Computed values

A neutral Pd vacancy defect (VPd) (site 1 of 4) in MoPd9Ag2 in #123 (24 atoms/cell) was studied in HSE12s, where its density of states within about 0.4 eV of the Fermi level equals 0.554 states/eV per atom.
BaFeTeO6(11-20) surface in #149 (7.6 Å thick film) was studied in r2SCAN+rVV10, where its work function equals 6.7 eV.
A (11-20)-oriented film of NiF3 (nickel trifluoride) (approximately 10 Å thick, with H on the outermost F sites) was studied in hybrid DFT (HSE06), where its net moment equals 0.2 μB/atom.
Rb2NiH4(100) surface in #139 (5.9 Å thick film) was studied in DFT (r2SCAN), where its calculated smallest direct gap equals 1.920 eV.
Substitutional Hg on the Cu site (HgCu) (site 1 of 2) in enargite-type copper thiophosphate (substituted fraction x = 1/12) was studied in DFT (r2SCAN), where its lattice constant a equals 7.459 Å, its lattice constant b equals 6.250 Å, its lattice constant c equals 6.083 Å, its mean distance from the doped site to its 4 nearest neighbours equals 2.705 Å and its change in volume per atom equals 3.390 %.
Within DFT (PBEsol), Cs2Sr4BiSbO10 in C2/m is found to have an onset of strong absorption (10 per μm) of 2.692 eV, a reflectance at 589 nm of 15.33 %, a refractive index at 589 nm of 2.286, an extinction coefficient at 589 nm of 0.027, a refractive index at 193 nm of 2.252 and an extinction coefficient at 193 nm of 0.831.
Pt8Sn(001) surface in #139 (7.9 Å thick film) was studied in DFT (PBEsol), where its density of states within about 0.2 eV of the Fermi level equals 1.023 states/eV per atom.
LaIrGe2Si(100) surface in #107 (4.4 Å thick film) was studied in vdW-DF2, where its work function equals 4.1 eV.
Within hybrid DFT (HSE06), Rb2MnCu2Te4 in #12 is found to have a largest spin moment on one atom of 4.341 μB.
Within DFT (PBEsol), K2TiNbO6 in P4mm is found to have a density of states within about 0.4 eV of the Fermi level of 0.467 states/eV per atom, a spin polarisation near the Fermi level of -12.20 % and a largest spin moment on one atom of 0.098 μB.
Within PET-OMat-S (machine-learned potential), VWRu in #129 is found to have an energy of formation of -0.1 eV/atom.
Within r2SCAN+SOC, a Bi-on-Al substitution (6-fold site) in δ-Al₃Ni₂ (1 of 18 replaced) is found to have a substitution energy of 3.0 eV.